Computed values

DFT (PBEsol) predicts that In2ZrTiF10 (Cm) has an energy of mixing from InTiF5 and InZrF5 in the Imm2 structure of -1.153 meV/atom.